Simulation summary

bare TiN(100), surface Ti atom (bonded to 5 N, and to O of the adsorbate; 0.2 Å above the adsorbate-free surface's top heavy atom) beside intact adsorbed HCHO, coverage 0.86 per nm²
functional: RPBE ΔSCF on r2SCAN+rVV10 geometries
remark: its lab check passed, but had no case like this
XPS chemical shift of Ti 2p3/2 from the substrate component: 0.65 eV

H-passivated Ge(001)-(2×1), reaction SiHCl3(g) + H* → SiHCl2* + HCl(g) (exchange with a surface group; the two bonds swap partners) at a surface Ge atom, 2.56 nm² supercell
functional: r2SCAN+rVV10
d(Si–Ge) at the TS (bond formed): 2.78 Å
d(Cl–H) at the TS (bond formed): 1.87 Å
TS bond length of the Si–Cl bond that is cleaved: 2.85 Å
TS bond length of the Ge–H bond that is cleaved: 1.85 Å
lower bound on the size of the imaginary frequency along the reaction coordinate at the TS: 570 cm^-1

excess Mn atom dissolved in fluorosilicate glass (SiOF) at 7% F, εF = Eg/2, referenced to the VBM
functional: r2SCAN+rVV10 on r2SCAN geometries
remark: not checked against measurements; the glass is a bond-switching model; no lower charge was tried
preferred charge state: 1 e

SiH3Cl adsorbed on Co/Si-terminated CoSi(100) precovered with 0.6 iPr-dad per nm², 1.56 nm² cell, iPr-dad: 1,4-diisopropyl-1,4-diazabutadiene
functional: rev-vdW-DF2
remark: this method missed its lab check on clean surfaces; it may split as it lands
binding energy to the surface (negative if bound): -1.74 eV

bare Ir(111), N atom (in a molecule with no bond to the surface; bonded to H and 2 Si) of intact adsorbed SiMe3(NHSiMe3), coverage 0.98 per nm²
functional: r2SCAN ΔSCF on r2SCAN+rVV10 geometries
remark: not checked against measurements; at best metastable, as a reacted form is lower
core-level N 1s binding-energy shift (relative to N bonded to H and 2 Si in gaseous SiMe3(NHSiMe3), after adding the adsorbate-free surface's work function): -0.81 eV
initial-state part of the N 1s shift (relative to N bonded to H and 2 Si in gaseous SiMe3(NHSiMe3), after adding the adsorbate-free surface's work function): 0.92 eV
final-state (screening) part of the N 1s shift (relative to N bonded to H and 2 Si in gaseous SiMe3(NHSiMe3), after adding the adsorbate-free surface's work function): -1.73 eV

RuSi (Pm-3m), Na on Ru's site
functional: optB86b-vdW on r2SCAN geometries
remark: not checked against measurements
solution energy of Na relative to bulk Na and bulk Ru: 3.84 eV

reaction Al(CH3CH(CH2)CH3)2(dmap)* → Al(CH3CH(CH2)CH3)(dmap)* + CH3CH(CH2)CH3* on Al/Cu-terminated θ-CuAl2(101), dmap: 1-dimethylamino-2-propoxide
functional: rev-vdW-DF2
dTS(Al-C), breaking bond: 2.35 Å
magnitude of the imaginary frequency at the transition state in the rigid-slab approximation: 382 cm^-1
net adsorbate charge at the transition state from Bader analysis: -0.42 e
E_ZPE(TS) − E_ZPE(IS): -0.04 eV

gaseous Mo(acac)3⁻, triplet, anion of: tris(acetylacetonato)molybdenum
functional: ωB97M-V//ωB97X-D3(BJ)
remark: spin-contaminated
Eel(quintet) − Eel(triplet): 0.41 eV

V_O–N complex near the a-SiO2/a-InGaZnO4 interface, 3.3 angstroms inside the InGaZnO4 (amorphous) from interface 1
functional: HISS
remark: one site in one model; the glass itself may hold the carrier; the passivant doesn't stay bonded at the defect; includes a wider rearrangement of the stack; an unsure charge correction; the same calculation in HSE06 missed its lab check
E(+5/-1) − EV, with EV of amorphous InGaZnO4: 2.82 eV

gas-phase ligand exchange Ti(N(CH3)2)3Cp + SiH2Cl2 → Ti(N(CH3)2)2CpCl + SiH2ClN(CH3)2
functional: ωB97X-D3(BJ)
ΔS_rxn at 298 K and 1 bar: 3.8 J/(mol K)
ΔZPE_rxn: 4.5 kJ mol⁻¹

gallium mononitride (GaN), defect pair of a B-on-Ga substitution and a N monovacancy, net magnetization 1 μB (q = +2), 0 μB (q = +1), metastable geometry for q = +1
functional: DFT-r2SCAN
remark: one charge is never the lowest (negative U); from an extrapolated curve; such values missed their lab check
Franck–Condon energy EFC in final charge state +2, from the ground-state geometry of initial charge state +1: 0.80 eV
SHR in charge state +2, from the geometry of charge state +1: 34

gallium monophosphide (GaP), defect pair of a Cd-on-Ga substitution and a P monovacancy, charge 0, atom: Ga with 3 P at 2.36 to 2.37 Å and 1 Cd at 3.12 Å, 2.3 Å from the defect
functional: r2SCAN ΔSCF
remark: such values missed their lab check, which had only other elements; one k-point can split like atoms by about 0.3 eV; less sure, as charge may have moved towards the hole
Ga 2p core-level shift relative to the perfect crystal: 0.03 eV
ΔEB(Ga 2p) due to final-state effects (vs. the pristine host): -0.24 eV

In-doped polar orthorhombic ZrO2 (Pca2₁) with In on 6.25% of cation sites and charge-compensating vacancies on 1.56% of O sites, (001) epitaxial film, +2% biaxial strain, alloy modeled by one Zr30In2O63 SQS, polarization reversal of 32 formula units along the lowest path found without constraints
functional: DFT-r2SCAN
remark: not checked against measurements; the path passes a structure below both polar states; the saddle is unconfirmed
ferroelectric switching barrier: 4.1 meV per formula unit

MgCl2(10-14), top Mg atom (originally bonded to 5 Cl) carrying 2 dmae (the surface has 2 Cl fewer; dmae = 2-dimethylaminoethoxide), 1.56 nm² cell
functional: r2SCAN+rVV10
Bader partial charge on the magnesium atom: 1.74 e
Q_Bader(ligands, total): -1.77 e
Δz of the Mg atom (positive outward): -0.18 Å
shortest Mg–surface bond length: 2.38 Å
no. of Mg-surface bonds left: 3

gaseous pyrimidine
functional: G0W0@ωB97X-D3(BJ)//ωB97X-D3(BJ)
binding energy of occupied level 1, counted from the highest, with levels of like energy grouped: 10.0 eV
binding energy of occupied level 2, counted from the highest, with levels of like energy grouped: 10.5 eV
binding energy of occupied level 3, counted from the highest, with levels of like energy grouped: 11.4 eV
binding energy of occupied level 4, counted from the highest, with levels of like energy grouped: 11.4 eV
binding energy of occupied level 5, counted from the highest, with levels of like energy grouped: 14.6 eV
binding energy of occupied level 6, counted from the highest, with levels of like energy grouped: 14.7 eV

a single Cl adatom on Rh(100)
functional: RPBE
remark: not checked against measurements
adatom adsorption energy E_ads (gas-phase atom as zero, negative if bound): -3.200 eV

amorphous indium zinc oxide with an atomic In:Zn ratio of 1:3, In atom (bonded to 5 O; 3.27 Å from the defect) at an O vacancy (charge 0; the missing O was bonded to 1 In and 3 Zn; nearest metals In at 1.7 Å, Zn at 1.8 Å, Zn at 2.1 Å, Zn at 2.5 Å and In at 3.3 Å)
functional: DFT-r2SCAN
remark: such values missed their lab check, which had only other elements; a learned potential made the glass; it may ionize in a larger cell
¹¹⁵In nuclear quadrupole coupling constant (C_Q): 293 MHz
EFG tensor asymmetry: 0.51

wurtzite GaN with 25% Sr and 25% Si on the cation sublattice, fully relaxed, single Ga24Sr12Si12N48 SQS
functional: r2SCAN+rVV10
remark: this method missed its lab check
high-frequency dielectric constant perpendicular to the c axis: 5.55
high-frequency relative permittivity ε∞ along c: 5.59

gallium monoarsenide (GaAs), W-on-Ga substitution, charge 0, spin 1/2, about D2d symmetry, nucleus: As with 1 W at 2.45 Å and 3 Ga at 2.47 Å, 2.45 Å from the atom with the most spin, mean of 4 alike
functional: DFT-HSE06
remark: the ground state is unsure; the isotropic part lacks core polarization; in a test radical the isotropic part was over 25% off the all-electron value
A_iso(⁷⁵As): -50.5 MHz
⁷⁵As anisotropic hyperfine constant b (A∥ = a + 2b): -4.11 MHz

clean Si(100) surface with the p(2×2) buckled-dimer reconstruction, one impact of a neutral 25 eV Ar atom, incident at 75° from the normal, on a line that passes 1.56 Å from Si at the top and 1.55 Å from Si 0.7 Å below the top, slab at 0 K, at the moment of the greatest force on the projectile
functional: r2SCAN molecular dynamics
remark: one trajectory, not a mean
force acting on the projectile: 6.4 eV/Å
nearest-neighbour projectile–Si separation dNN: 1.93 Å
height of the topmost host atom minus that of the projectile: -1.68 Å
Ek(projectile): 21.10 eV

the reaction HCN* → CH* + N* on Si-terminated NbSi2(10-12) precovered with 2.0 N per nm², 1.53 nm² cell
functional: harmonic transition-state theory on r2SCAN+rVV10//rev-vdW-DF2
remark: the same calculation in rev-vdW-DF2 missed its lab check on clean surfaces' barriers; the surface itself rearranges; the search may have missed a lower arrangement of the layer
log10 kf(200 °C) in s⁻¹: 3.2
log10 kf(300 °C) in s⁻¹: 5.0
log10 kf(400 °C) in s⁻¹: 6.2
log10 of the reverse rate coefficient in s⁻¹ per surface site at 300 °C, for unit coverages of the reacting species: -3.6

amorphous indium gallium oxide with an atomic In:Ga ratio of 1:5, O atom (bonded to 2 In and 2 Ga; 2.89 Å from the defect) at an O vacancy holding one H (charge +1; as H on metal; the missing O was bonded to 1 In and 2 Ga; nearest metals Ga at 1.7 Å, In at 2.1 Å, Ga at 2.3 Å, Ga at 3.2 Å and Ga at 3.4 Å)
functional: LAK on r2SCAN geometries
remark: such values missed their lab check; a learned potential made the glass
NQCC C_Q for ¹⁷O: -3.03 MHz

ZrO2:(Y,H) in the polar Pca2₁ phase, 6.25% cation-site Y and 3.12% anion-site H, σ = 0, Zr30Y2O62H2 SQS (one configuration), homogeneous P reversal through P4_2/nmc
functional: r2SCAN+rVV10
remark: not checked against measurements
ferroelectric switching barrier: 41.1 meV per formula unit
total energy change on polarization reversal with the dopant configuration frozen: 17.5 meV per formula unit
c-axis spontaneous polarization, half the polarization change on switching: 49.2 μC cm⁻²

cubic boron nitride, interstitial Ag atom, using elemental reference phases for the atomic chemical potentials
functional: DFT-HSE06
remark: a lower state may be missing; not converged with the cell's size; not checked against measurements
defect formation energy of the +2 charge state for EF at the valence band edge: 15.92 eV